Simulation summary

| Formula | Symmetry | System | Functional | E_ads of NH3 (r2SCAN) [eV] |
|---|---|---|---|---|
| Ag2CdSnSe3S | #8 | (010) slab | r2SCAN | -1.11 |
| PrZrN2 | #166 | (10-14) slab, slab: large | r2SCAN | -0.61 |